Simulation summary

In2GaSb3 [Imm2] was studied in PET-OMat-S (machine-learned potential), where its shear modulus (Hill average) equals 19.37 GPa, its Young's modulus (Hill average) equals 49.59 GPa, its Poisson's ratio (Hill average) equals 0.280, its Vickers hardness (empirical estimate) equals 2.924 GPa, its longitudinal speed of sound in a polycrystal equals 3.437 km/s and its transverse speed of sound in a polycrystal equals 1.899 km/s.